crystal  case  functional  remark  result
gas-phase conversion of HfHCl3 to HfH2Cl2 via protonolysis by H2 with release of HCl  -  collision-limit rate theory on ωB97M-V//ωB97X-D3(BJ)  this method missed its lab check on rates; no saddle was found, and the real rate may be far lower  log10 of an upper limit on the rate constant (cm³ molecule⁻¹ s⁻¹) at 100 °C in the high-pressure limit -35.3; log10 of an upper limit on the rate constant (cm³ molecule⁻¹ s⁻¹) at 200 °C in the high-pressure limit -29.4; log10 of an upper limit on the rate constant (cm³ molecule⁻¹ s⁻¹) at 300 °C in the high-pressure limit -25.6; log10 of an upper limit on the rate constant (cm³ molecule⁻¹ s⁻¹) at 400 °C in the high-pressure limit -22.9
ligand-exchange pathway from HfH2I2 + AlH3 to HfH3I + AlH2I in the gas phase  -  collision-limit rate theory on PBE0-D3(BJ)//ωB97X-D3(BJ)  not checked against measurements; no saddle was found, and the real rate may be far lower; the pair may be trapped as a complex  log10 of an upper limit on the rate constant (cm³ molecule⁻¹ s⁻¹) at 100 °C in the high-pressure limit -16.0; log10 of an upper limit on the rate constant (cm³ molecule⁻¹ s⁻¹) at 200 °C in the high-pressure limit -14.4; log10 of an upper limit on the rate constant (cm³ molecule⁻¹ s⁻¹) at 300 °C in the high-pressure limit -13.3; log10 of an upper limit on the rate constant (cm³ molecule⁻¹ s⁻¹) at 400 °C in the high-pressure limit -12.6
ligand-exchange pathway from ZrH3Cl + AlH3 to ZrH4 + AlH2Cl in the gas phase  -  collision-limit rate theory on CCSD(T)//ωB97X-D3(BJ)  not checked against measurements; no saddle was found, and the real rate may be far lower; the pair may be trapped as a complex  log10 of an upper limit on the rate constant (cm³ molecule⁻¹ s⁻¹) at 100 °C in the high-pressure limit -18.7; log10 of an upper limit on the rate constant (cm³ molecule⁻¹ s⁻¹) at 200 °C in the high-pressure limit -16.7; log10 of an upper limit on the rate constant (cm³ molecule⁻¹ s⁻¹) at 300 °C in the high-pressure limit -15.4; log10 of an upper limit on the rate constant (cm³ molecule⁻¹ s⁻¹) at 400 °C in the high-pressure limit -14.5
gas-phase oxidative addition Ru(PhEt) + Cl2 → Ru(PhEt)Cl2  PhEt: ethylbenzene  collision theory for hard spheres 5 Å across  not checked against measurements; no saddle was found, and the real rate may be far lower; needs a change of spin, so may be far slower; may be far slower at low pressure  log10 of the upper limit to the high-pressure rate constant (cm³ molecule⁻¹ s⁻¹) for the singlet pathway at 100 °C -9.5; log10 of the upper limit to the high-pressure rate constant (cm³ molecule⁻¹ s⁻¹) for the singlet pathway at 200 °C -9.5; log10 of the upper limit to the high-pressure rate constant (cm³ molecule⁻¹ s⁻¹) for the singlet pathway at 300 °C -9.4; log10 of the upper limit to the high-pressure rate constant (cm³ molecule⁻¹ s⁻¹) for the singlet pathway at 400 °C -9.4
bimolecular gas-phase insertion step SiF2 + WBr5 → W(SiBrF2)Br4  -  collision theory for hard spheres 5 Å across  not checked against measurements; no saddle was found, and the real rate may be far lower; may be far slower at low pressure  log10 of an upper limit on the rate constant (cm³ molecule⁻¹ s⁻¹) at 100 °C in the high-pressure limit -9.5; log10 of an upper limit on the rate constant (cm³ molecule⁻¹ s⁻¹) at 200 °C in the high-pressure limit -9.5; log10 of an upper limit on the rate constant (cm³ molecule⁻¹ s⁻¹) at 300 °C in the high-pressure limit -9.4; log10 of an upper limit on the rate constant (cm³ molecule⁻¹ s⁻¹) at 400 °C in the high-pressure limit -9.4
gas-phase conversion of Mo(NH2)Cl3 to Mo(NH2)2Cl2 via protonolysis by NH3 with release of HCl  -  collision-limit rate theory on PBE0-D3(BJ)//ωB97X-D3(BJ)  the same calculation in ωB97M-V missed its lab check on rates; no saddle was found, and the real rate may be far lower; the pair may be trapped as a complex  log10 of an upper limit on the rate constant (cm³ molecule⁻¹ s⁻¹) at 100 °C in the high-pressure limit -17.8; log10 of an upper limit on the rate constant (cm³ molecule⁻¹ s⁻¹) at 200 °C in the high-pressure limit -16.0; log10 of an upper limit on the rate constant (cm³ molecule⁻¹ s⁻¹) at 300 °C in the high-pressure limit -14.8; log10 of an upper limit on the rate constant (cm³ molecule⁻¹ s⁻¹) at 400 °C in the high-pressure limit -13.9
gas-phase protolysis Rh(hfac)(CO)2 + (CH3)3CNH2 → Rh((CH3)3CNH)(CO)2 + Hhfac  Hhfac: hexafluoroacetylacetone (enol), hfac: hexafluoroacetylacetonate  collision-limit rate theory on ωB97M-V//ωB97X-D3(BJ)  this method missed its lab check on rates; no saddle was found, and the real rate may be far lower  log10 of an upper limit on the rate constant (cm³ molecule⁻¹ s⁻¹) at 100 °C in the high-pressure limit -30.7; log10 of an upper limit on the rate constant (cm³ molecule⁻¹ s⁻¹) at 200 °C in the high-pressure limit -25.9; log10 of an upper limit on the rate constant (cm³ molecule⁻¹ s⁻¹) at 300 °C in the high-pressure limit -22.8; log10 of an upper limit on the rate constant (cm³ molecule⁻¹ s⁻¹) at 400 °C in the high-pressure limit -20.6
gas-phase ligand exchange Hf(N(CH3)2)4 + AlH(CH3)2 → HfH(N(CH3)2)3 + Al(N(CH3)2)(CH3)2  -  collision-limit rate theory on ωB97M-V//ωB97X-D3(BJ)  not checked against measurements; no saddle was found, and the real rate may be far lower; the pair may be trapped as a complex  log10 of an upper limit on the rate constant (cm³ molecule⁻¹ s⁻¹) at 100 °C in the high-pressure limit -9.9; log10 of an upper limit on the rate constant (cm³ molecule⁻¹ s⁻¹) at 200 °C in the high-pressure limit -9.9; log10 of an upper limit on the rate constant (cm³ molecule⁻¹ s⁻¹) at 300 °C in the high-pressure limit -9.8; log10 of an upper limit on the rate constant (cm³ molecule⁻¹ s⁻¹) at 400 °C in the high-pressure limit -9.8
the gas-phase abstraction SiH(CH3)3 + Br → SiH(CH2)(CH3)2 + HBr  -  collision-limit rate theory on ωB97M-V//ωB97X-D3(BJ)  no saddle was found, and the real rate may be far lower; a second search found a slower path, over a saddle  log10 of an upper limit on the rate constant (cm³ molecule⁻¹ s⁻¹) at 100 °C in the high-pressure limit -16.5; log10 of an upper limit on the rate constant (cm³ molecule⁻¹ s⁻¹) at 200 °C in the high-pressure limit -14.5; log10 of an upper limit on the rate constant (cm³ molecule⁻¹ s⁻¹) at 300 °C in the high-pressure limit -13.2; log10 of an upper limit on the rate constant (cm³ molecule⁻¹ s⁻¹) at 400 °C in the high-pressure limit -12.3
gas-phase protolysis Cu(hfac)(vtms) + H2O2 → Cu(vtms)(OOH) + Hhfac  Hhfac: hexafluoroacetylacetone (enol), hfac: hexafluoroacetylacetonate, vtms: vinyltrimethylsilane, SiC5H12  collision-limit rate theory on PW6B95-D3(BJ)//ωB97X-D3(BJ)  the same calculation in ωB97M-V missed its lab check on rates; no saddle was found, and the real rate may be far lower  log10 of an upper limit on the rate constant (cm³ molecule⁻¹ s⁻¹) at 100 °C in the high-pressure limit -24.8; log10 of an upper limit on the rate constant (cm³ molecule⁻¹ s⁻¹) at 200 °C in the high-pressure limit -21.1; log10 of an upper limit on the rate constant (cm³ molecule⁻¹ s⁻¹) at 300 °C in the high-pressure limit -18.7; log10 of an upper limit on the rate constant (cm³ molecule⁻¹ s⁻¹) at 400 °C in the high-pressure limit -17.0
gas-phase conversion of Ti(CH3O)3I to Ti(CH3O)4 via protonolysis by CH3OH with release of HI  -  collision-limit rate theory on PBE0-D3(BJ)//ωB97X-D3(BJ)  the same calculation in ωB97M-V missed its lab check on rates; no saddle was found, and the real rate may be far lower; a second search found a slower path, over a saddle  log10 of an upper limit on the rate constant (cm³ molecule⁻¹ s⁻¹) at 100 °C in the high-pressure limit -14.4; log10 of an upper limit on the rate constant (cm³ molecule⁻¹ s⁻¹) at 200 °C in the high-pressure limit -13.5; log10 of an upper limit on the rate constant (cm³ molecule⁻¹ s⁻¹) at 300 °C in the high-pressure limit -12.9; log10 of an upper limit on the rate constant (cm³ molecule⁻¹ s⁻¹) at 400 °C in the high-pressure limit -12.5
ligand-exchange pathway from Mo(CH2CHCH2)4 + AlCl3 to Mo(CH2CHCH2)3Cl + Al(CH2CHCH2)Cl2 in the gas phase  -  collision-limit rate theory on ωB97M-V//ωB97X-D3(BJ)  not checked against measurements; no saddle was found, and the real rate may be far lower; one step's saddle wasn't found in DFT  log10 of an upper limit on the rate constant (cm³ molecule⁻¹ s⁻¹) at 100 °C in the high-pressure limit -15.7; log10 of an upper limit on the rate constant (cm³ molecule⁻¹ s⁻¹) at 200 °C in the high-pressure limit -13.7; log10 of an upper limit on the rate constant (cm³ molecule⁻¹ s⁻¹) at 300 °C in the high-pressure limit -12.4; log10 of an upper limit on the rate constant (cm³ molecule⁻¹ s⁻¹) at 400 °C in the high-pressure limit -11.5